Calculations on neutral oxygen in an interstitial position in orthorhombic La5Ru2Sn (space group Fmmm) (32-atom cell) with GGA-PBEsol yield a mean density of states in a window of roughly ±0.4 eV centred on EF of 0.799 states/eV per atom. With r²SCAN, we obtain for iridium at the rhodium position in tetragonal CrFeRh4Ga2 (space group P4/mmm) (1 in 16) a mean density of states in a window of roughly ±0.4 eV centred on EF of 0.451 states/eV per atom, a spin polarization near EF of 46.38 %, a cell spin magnetic moment of 32.06 Bohr magnetons and a maximum local spin moment of 3.452 Bohr magnetons. Calculations on tetragonal Ag2InSnTe4 (space group I-42m) with r²SCAN yield a mean density of states in a window of roughly ±0.4 eV centred on EF of 0.267 states/eV per atom. With GGA-PBEsol, we obtain for cubic LaPdSi (space group P2_13) a mean density of states in a window of roughly ±0.4 eV centred on EF of 0.563 states/eV per atom. Calculations on Si substituting for Ag in AgInSe2 (space group R-3m) (1 in 7) with N12 yield a mean density of states in a window of roughly ±0.4 eV centred on EF of 0.176 states/eV per atom. Calculations on S substituting for O in Ba3Ta4O12 (space group Im-3m) (8.33% S) with r²SCAN yield a mean density of states in a window of roughly ±0.4 eV centred on EF of 0.208 states/eV per atom. With r²SCAN, we obtain for monoclinic Sn3Si5C4Ge4 (space group Cm) a mean density of states in a window of roughly ±0.4 eV centred on EF of 0.064 states/eV per atom and a ΔH_mix relative to Si2CGe (Pmc21) and Sn2CGe (Pmc21) of -28.07 meV/atom. With DFT-LDA, we obtain for neutral nitrogen in an interstitial position in cubic VIr7 (space group Fm-3m) (32-atom cell) a mean density of states in a window of roughly ±0.4 eV centred on EF of 0.775 states/eV per atom. Calculations on molybdenum at the tungsten position in hexagonal WPt3 (space group P6_3/mmc) (1 in 6) with HSE yield a mean density of states in a window of roughly ±0.4 eV centred on EF of 0.452 states/eV per atom. Calculations on a neutral Mg vacancy (next to 2 Ag, 5 La, 4 Mg and 1 Rh) in Mg4La2RhAg (space group Amm2) (32-atom cell) with HISS yield a mean density of states in a window of roughly ±0.4 eV centred on EF of 0.523 states/eV per atom. Calculations on lead at the antimony position in monoclinic Sc6SbS4 (space group P2_1/m) (1 in 4) with GGA-PBEsol yield a mean density of states in a window of roughly ±0.4 eV centred on EF of 0.600 states/eV per atom. With HSEsol, we obtain for a neutral Hf vacancy in Hf2TaNb3C6 (space group P-3m1) (36-atom cell) a mean density of states in a window of roughly ±0.4 eV centred on EF of 0.212 states/eV per atom. Calculations on triclinic VHf4TaC6 (space group P1) with r²SCAN+SOC yield a mean density of states in a window of roughly ±0.4 eV centred on EF of 0.305 states/eV per atom. With r²SCAN, we obtain for neutral hafnium on the niobium site in orthorhombic HfNbN2 (space group Pbcm) (32-atom cell) a mean density of states in a window of roughly ±0.4 eV centred on EF of 0.299 states/eV per atom. Calculations on Heusler MnCo2Si with HSE12s yield a mean density of states in a window of roughly ±0.4 eV centred on EF of 0.538 states/eV per atom, a spin polarization near EF of -53.45 % and a maximum local spin moment of 3.746 Bohr magnetons. Experiment gives MnCo2Si (Fm-3m) an ordered moment of 3.57 μB (Heusler, for Mn). With optB88-vdW, we obtain for titanium at the scandium position in hexagonal ScS (space group P6_3/mmc) (1 in 18) a mean density of states in a window of roughly ±0.4 eV centred on EF of 0.615 states/eV per atom, a spin polarization near EF of 0.47 %, a cell spin magnetic moment of 0.802 Bohr magnetons and a maximum local spin moment of 0.623 Bohr magnetons. With optB86b-vdW, we obtain for a neutral sulfur self-interstitial in rhombohedral MgScS2 (space group R-3m) (28-atom cell) a mean density of states in a window of roughly ±0.4 eV centred on EF of 0.355 states/eV per atom. With rVV10, we obtain for neutral selenium on the sulfur site in monoclinic Hf3TiS2Se6 (space group C2/m) (36-atom cell) a mean density of states in a window of roughly ±0.4 eV centred on EF of 0.183 states/eV per atom. Calculations on tetragonal TaCo8 (space group I4/mmm) with r²SCAN+rVV10 yield a mean density of states in a window of roughly ±0.4 eV centred on EF of 0.943 states/eV per atom, a spin polarization near EF of -61.04 % and a maximum local spin moment of 1.694 Bohr magnetons. With vdW-DF2, we obtain for neutral rhodium on the indium site in trigonal Mg6RhIn2 (space group P31m) (54-atom cell) a mean density of states in a window of roughly ±0.4 eV centred on EF of 0.390 states/eV per atom. With GGA-PBEsol, we obtain for cubic Nb6PtAl (space group Pm-3) a mean density of states in a window of roughly ±0.4 eV centred on EF of 1.159 states/eV per atom. Calculations on tin at the titanium position (site 1 of 3) in trigonal Ti3NbAl2N2 (space group P3m1) (1 in 12) with r²SCAN yield a mean density of states in a window of roughly ±0.4 eV centred on EF of 0.408 states/eV per atom. Calculations on a neutral Ga vacancy (site 3 of 3) in Ga3Al3NAs5 (space group Pm) (24-atom cell) with DFT-LDA yield a mean density of states in a window of roughly ±0.4 eV centred on EF of 0.330 states/eV per atom. With r²SCAN-L, we obtain for niobium at the molybdenum position in tetragonal WMo2Cr (space group P4/mmm) (1 in 16) a mean density of states in a window of roughly ±0.4 eV centred on EF of 0.659 states/eV per atom.